Computed values

| Crystal | System | Method | Remark | Result |
|---|---|---|---|---|
| β-Si3N4(0001) surface with 6.0 NH2/nm² and 6.0 NH/nm² | reaction N-H* + MnCp2 → N-Mn(C5H5)* + CpH (first ligand exchange), surface supercell of 1.50 nm² | RPBE//r²SCAN+rVV10 | not checked against measurements; a bond of the adsorbed molecule has already changed | binding energy before reaction (negative if bound) 0.52 eV |
| bare α-quartz SiO2(0001) closed by siloxane bridges | etch step (*O)SiF3 + Cl2(g) → *OCl + SiClF3(g) (Cl2 breaking the last Si-O back bond; once the site has reacted with 3 HF), in-plane cell area of 1.44 nm² | HSE06-D3(BJ)//r²SCAN+rVV10 with a CCSD(T) cluster correction | not checked against measurements | binding energy of the reactant to the surface (negative if bound) -0.23 eV; ΔE_rxn with reactants and products at infinite separation 1.46 eV; reaction energy before product desorption (relative to isolated reactants) 1.23 eV; desorption energy E_des of the volatile product 0.23 eV |
| H-covered Ge(110) with one adatom bound to each topmost Ge | etch step (*Ge)(*GeH)2Ge• + COF2(g) → (*Ge)(*GeH)2GeF + COF(g) (the dangling bond taking F from COF2), in-plane cell area of 1.36 nm² | r²SCAN+rVV10 | not checked against measurements | binding energy of the reactant to the surface (negative if bound) -0.18 eV; ΔE_rxn with reactants and products at infinite separation 0.41 eV; reaction energy before product desorption (relative to isolated reactants) 0.19 eV; desorption energy E_des of the volatile product 0.22 eV |
| Cl-covered Si(111) with one adatom bound to each topmost Si | etch step (*Si)3SiCl + NH3(g) → (*Si)3Si(NH2) + HCl(g) (NH3 replacing Cl), in-plane cell area of 1.15 nm² | r²SCAN+rVV10 | not checked against measurements | binding energy of the reactant to the surface (negative if bound) -0.13 eV; ΔE_rxn with reactants and products at infinite separation 0.39 eV; reaction energy before product desorption (relative to isolated reactants) 0.12 eV; desorption energy E_des of the volatile product 0.27 eV |
| bare amorphous Al2O3 | etch step CCl4(g) → CCl3 (near the surface, with no covalent bond to it) + Cl (on 1 Al), with the surface's Al-O formed, where the CCl3 is held as a cation (CCl4 breaking its C-Cl bond), 1.11 nm² cell | r²SCAN+rVV10 | not checked against measurements; one patch of a glass that a learned potential made | binding energy of the reactant to the surface (negative if bound) -0.68 eV; energy of the product state with respect to the non-interacting reactants -0.54 eV |
| amorphous InGaZnO4 with 6.9 OH per nm² | reaction O-H* + Zr(NEtMe)4 → O-Zr(NEtMe)3* + HNEtMe (first ligand exchange), 1.16 nm² cell | r²SCAN+rVV10 | not checked against measurements; crowded by its periodic images; one patch of a glass that a learned potential made | initial-state adsorption energy ΔE_ads (negative if energetically favourable) -2.47 eV |
| Si0.5Ge0.5(100)-2×1 with one Cl saturating the dangling bond of each dimer atom | etch step Cl2(g) → Cl (held as an anion, near the surface but with no covalent bond to it) + Cl (on a further Ge and a further Si), with the surface's Ge-Si parted (the first reaction of Cl2 near the Si-Ge back bond of (*Ge)2(*GeCl)SiCl), near the site: one Ge that starts bonded to Si at 2.38, Ge at 2.44, Ge at 2.44 and Ge at 2.45 Å, 1.22 nm² cell | r²SCAN+rVV10 | not checked against measurements; one random arrangement of the alloy | binding energy of the reactant to the surface (negative if bound) -0.21 eV; energy of the product state with respect to the non-interacting reactants -0.32 eV |
| hydroxylated monoclinic HfO2(-111) surface bearing 2.3 terminal OH and 2.3 bridging OH per nm² | reaction O-H* + Ge2H6 → O-GeH3* + GeH4 (first ligand exchange; GeH3 = germyl), simulation cell of area 1.31 nm² | r²SCAN+rVV10 | not checked against measurements | initial-state adsorption energy ΔE_ads (negative if energetically favourable) -0.74 eV; reaction energy with reactants and products at infinite separation -0.10 eV; reaction energy ΔEr before product desorption, referenced to the separated reactants -0.51 eV; desorption energy of the gaseous byproduct 0.41 eV |
| hydroxylated rutile SnO2(110) with terminal OH at 4.7 nm⁻² and bridging OH at 4.7 nm⁻² | reaction O-H* + ZnMe2 → O-ZnMe* + CH4 (first ligand exchange), surface supercell of 1.29 nm² | RPBE//r²SCAN+rVV10 | not checked against measurements; sensitive to the slab's thickness | binding energy before reaction (negative if bound) 0.34 eV; energy of the separated products relative to the separated reactants -1.09 eV; energy of the adsorbed products relative to the separated reactants, before desorption -0.85 eV; desorption energy E_des (gaseous product) -0.24 eV |
| pristine InP(110) | reaction Ga(CH3)3(g) → Ga(CH3)2* + CH3* (dissociative adsorption; Ga(CH3)2 goes to the P atom and CH3 to the In atom) at two top atoms that face each other across a trough (bare In and bare P), simulation cell of area 1.47 nm² | HSE06-D3(BJ)//r²SCAN+rVV10 | not checked against measurements | initial-state adsorption energy ΔE_ads (negative if energetically favourable) -1.32 eV; ΔE from reactants at infinite separation to product -1.28 eV |
| 4H-SiC(0001) surface with each topmost Si atom terminated by one H atom | etch step (*C)3Si• + IF5(g) → (*C)3SiF + IF4(g) (the dangling bond taking F from IF5), in-plane cell area of 0.98 nm² | rev-vdW-DF2//r²SCAN+rVV10 | not checked against measurements; on the hexagonally stacked one of this polytype's two terraces | binding energy of the reactant to the surface (negative if bound) -0.25 eV; ΔE_rxn with reactants and products at infinite separation -2.66 eV; reaction energy before product desorption (relative to isolated reactants) -2.99 eV; desorption energy E_des of the volatile product 0.33 eV |
| bare (101) surface of anatase TiO2 | reaction Si2Cl6 → SiCl3* + SiCl3* (dissociative adsorption; SiCl3 = trichlorosilyl), simulation cell of area 1.16 nm² | rev-vdW-DF2//r²SCAN+rVV10 | not checked against measurements | initial-state adsorption energy ΔE_ads (negative if energetically favourable) -0.68 eV; ΔE from reactants at infinite separation to product -0.70 eV; reaction energy referenced to the separated reactants, for the most favorable site found -0.82 eV |
| fluorinated m-ZrO2(-111), F areal density 18.0 × 10¹⁴ cm⁻² | ligand transfer F* + SOCl2 → Cl* + SOFCl, which hands Cl to a top Zr atom (originally bonded to 5 F and 3 O), cell area 1.33 nm² | HSE06-D3(BJ)//r²SCAN+rVV10 | not checked against measurements; the starting site has a lower form; the surface is metastable, as it has a lower form | initial-state adsorption energy E_ads (negative values indicate binding) -0.87 eV |
| β-ZrF4(100) with one additional formula unit of ZrF4 | ligand transfer F* + B(CH3)3 → CH3* + BF(CH3)2, which hands CH3 to the added Zr atom (originally bonded to 6 F), cell area 1.54 nm² | HSE06-D3(BJ)//r²SCAN+rVV10 | not checked against measurements | initial-state adsorption energy E_ads (negative values indicate binding) -0.31 eV; ΔE (separated reactants → separated products) 0.78 eV; ΔE from separated reactants to adsorbed products, prior to desorption 0.21 eV; desorption energy of the product molecule 0.57 eV |
| bare c(4×4)β-reconstructed AlAs(001) surface | reaction H2(g) → H* + H* (dissociative adsorption) at the two atoms of one dimer (bare As and bare As), the block's central dimer, A_cell = 1.28 nm² | rev-vdW-DF2//r²SCAN+rVV10 | not checked against measurements | binding energy before reaction (negative if bound) -0.03 eV |
| NH2/H-terminated GaN(10-10) (one NH2 per surface Ga, one H per surface N) | reaction N-H* + SiH3(NiPr2) → N-SiH3* + HNiPr2 (first ligand exchange), simulation cell of area 0.99 nm² | RPBE//r²SCAN+rVV10 | not checked against measurements | initial-state adsorption energy ΔE_ads (negative if energetically favourable) 0.37 eV; reaction energy with reactants and products at infinite separation 0.01 eV; final-state energy with the by-product desorbed, referenced to the isolated reactants (best site found) -0.15 eV; reaction energy ΔEr before product desorption, referenced to the separated reactants 0.51 eV; desorption energy of the gaseous byproduct -0.50 eV |